Simulation summary

compound & space group & system & functional & remark & result \\
\hline
Ca$_{15}$Mg(SeO$_{3}$)$_{16}$ & P1 & - & r2SCANh & - & density 3.95 g/cm³; energy above competing phases 8 meV/atom \\
Zr$_{6}$Au$_{3}$C$_{4}$ & R$\bar{3}$m & - & r2SCAN & - & bulk modulus 167 GPa \\
Tl$_{2}$WO$_{4}$(112) surface & P2$_{1}$2$_{1}$2$_{1}$ & - & r2SCAN+rVV10 & - & surface energy 0.37 J/m2 \\
Ni$_{2}$MoO$_{6}$ & Pbcn & - & r2SCAN+U & - & formation energy -1.27 eV/atom \\
Tl$_{2}$Zn$_{5}$Te$_{6}$ & Pm & - & r2SCAN+rVV10 & - & volume 29.4 Å³/atom \\
Sr$_{2}$GeSiAs$_{4}$ & C2/c & - & r2SCAN & - & net magnetic moment 0.00 μB/atom \\
Y$_{2}$Zr$_{3}$N$_{4}$ & R$\bar{3}$m & - & r2SCAN & - & shear modulus 58 GPa; Young's modulus 156 GPa \\
Cu$_{2}$CdSiS$_{4}$ & P$\bar{1}$ & - & r2SCAN+rVV10 & - & net magnetic moment 0.00 μB/atom \\
Sr$_{3}$SbAs & Pnma & - & r2SCAN+rVV10 & - & net magnetic moment 0.00 μB/atom \\
CaNd$_{2}$Pt$_{2}$ & R$\bar{3}$ & - & r2SCAN & 4f moments left out & net magnetic moment 0.00 μB/atom \\
CaLa$_{2}$Al$_{2}$TiO$_{9}$ & P3c1 & - & r2SCAN & - & shear modulus 107 GPa; Young's modulus 272 GPa \\
SrGe$_{7}$N$_{10}$ & Pc & - & PBEsol & - & net magnetic moment 0.00 μB/atom \\
Cd3ZnTe4 & P3m1 & (11-21) surface & r2SCAN+rVV10 & - & surface energy 0.44 J/m2 \\
half-Heusler HfNiSn & F-43m & neutral Ni vacancy, Ni-rich & r2SCAN & - & formation energy 2.35 eV \\
Mn$_{3}$Os$_{2}$Ir$_{4}$ & I4/mmm & - & r2SCAN & - & formation energy -0.28 eV/atom \\
Zn$_{2}$(C$_{2}$H$_{8}$N$_{2}$)(HPO$_{3}$)$_{2}$ & P2$_{1}$/c & - & HSE06 & - & calculated band gap 6.99 eV \\
CdHSF & Pmn2$_{1}$ & - & G0W0 from r2SCAN (with r2SCAN's spin-orbit coupling added) & - & calculated least direct gap by G0W0 with spin-orbit coupling 3.29 eV; calculated excess of the least direct gap over the band gap by G0W0 with spin-orbit coupling 0.00 eV \\
CsMo4N5 & P4/mmm & - & r2SCAN & - & density 6.49 g/cm³; energy above competing phases 345 meV/atom; cohesive energy 4.94 eV/atom; states at Fermi level 0.38 per eV per atom \\
Ca$_{3}$(AsO$_{4}$)$_{2}$(10$\bar{2}$) surface & C2/c & - & r2SCAN & - & ionization energy 7.31 eV \\
Ni5FeO6 & C2/m & - & r2SCAN+U & - & bulk modulus 206 GPa \\
Na$_{3}$AuO$_{3}$ & P4$_{2}$/mnm & - & r2SCAN & - & formation energy -1.21 eV/atom \\
BaPtAl & P213 & - & r2SCAN & - & net magnetic moment 0.00 μB/atom \\
K$_{2}$TiS$_{3}$ & C2/c & - & HSE06 & - & calculated band gap 2.13 eV \\
TiFe$_{5}$Si$_{2}$ & P4/mmm & - & r2SCAN & - & formation energy -0.30 eV/atom \\
TaNb$_{4}$C$_{5}$ & Immm & - & RPBE & - & adsorption energy of CO by RPBE -0.73 eV \\
Na$_{2}$Al$_{2}$Si$_{2}$Te$_{2}$Se$_{5}$S & P1 & - & the study of doping limits (r2SCAN+rVV10, against HSE06's band edges) & - & p-type doping limit above the valence-band top 1.12 eV; n-type doping limit below the conduction-band bottom 0.94 eV; lower doping limit 0.94 eV \\
Mg3BeGa5 & P-62m & - & r2SCAN & - & formation energy -0.08 eV/atom \\
YGeTe$_{3}$ & P$\bar{3}$1m & - & HSE06 & - & calculated least direct gap 1.71 eV; calculated band gap with spin-orbit coupling 1.09 eV \\
Rh$_{2}$Pd$_{3}$Au$_{4}$Hg$_{2}$Cd$_{8}$ & Cmmm & - & r2SCAN & - & volume 18.1 Å³/atom \\
AcGaO$_{3}$ & R$\bar{3}$c & - & r2SCAN & - & net magnetic moment 0.00 μB/atom \\
vacancy-ordered double perovskite Cs$_{2}$HfCl$_{6}$ & - & - & r2SCAN+rVV10 & - & net magnetic moment 0.00 μB/atom \\
Li$_{2}$CaMgAl$_{2}$N$_{4}$(11$\bar{1}$) surface & P2$_{1}$ & - & r2SCAN & - & surface energy 1.36 J/m2 \\